Computed values

compound; space group; system; functional; remark; result
Ta4Ag2O11; #167; Ni replacing Ta, 6b site (0, 0, 0); r2SCAN with HSE06 band edges; -; "ZPL of the conduction-band-to-defect transition (initial charge state -2) 2.60 eV; relaxation energy for electron capture in charge state -2 0.95 eV; mean energy of the phonons coupled to electron capture by a center of charge -2 76 meV; HR factor S, lower limit (e⁻ capture, charge state -2) 12.6; classical energy barrier to non-radiative electron capture by the defect in charge state -2 0.71 eV; luminescence peak if a centre of charge -2 captures an electron radiatively 1.65 eV"
CrCa2N3; #2; (001) face, terminated by N over Ca; r²SCAN; -; E_surf 1.08 J/m²
TaBiO4; #52; self-trapped electron polaron; r²SCAN; -; "energy gain upon self-trapping 0.37 eV; level position below the CBM 1.53 eV; strain energy of the distorted lattice 1.16 eV; activation energy for hopping 0.07 eV"
PdMg6; #63; (111) face, terminated by Mg over Mg and Mg; r²SCAN; -; E_surf 0.87 J/m²
KSb2Se4; #2; (011) face, terminated by Se over Se and K, from the bulk band edges; HSE; -; electron affinity (EA) 3.30 eV
PdLaO3; #62; (100) face, terminated by 2 O over La; r²SCAN; -; E_surf 0.87 J/m²
B8 BaO; -; Ce replacing Ba; r2SCAN with HSE06 band edges; further charges may be stable; "(+/2+) defect level above the top of the valence band 2.50 eV; (+/2+) defect level below the bottom of the conduction band 1.30 eV"
monoclinic HfO2; P21/c; Ca on Hf's site next to La on Hf's site; r²SCAN; -; metastable (3-/2-) defect level above the top of the valence band 0.88 eV
half-Heusler ScAuSn; F-43m; Sb on Sn's site; r2SCAN with HSE06 band edges; -; "(0/+) defect level above the top of the valence band 0.29 eV; donor ionization energy (0/+) 0.02 eV"
NbKS2; #194; K vacancy; r2SCAN with HSE06 band edges; Its formation energy is below zero at every Fermi level, so either the crystal takes up this defect in bulk, or a competing phase that would limit it isn't listed; "acceptor ionization energy (-/0) 0.06 eV; (-/0) defect level below the bottom of the conduction band 1.23 eV"
ZrTe0.481S1.519; P-3m1; random alloy; HSE; -; separation between the VBM and the conduction-band edge close to wave vector (0, 0.35, 0.33) 1.04 eV
ordered Mg0.25Hg0.25Zn0.5Se; #121; (102) face, terminated by MgHgZn2Se4 over MgHgZn2Se4, from the bulk band edges; r2SCAN+rVV10; -; electron affinity (EA) 4.52 eV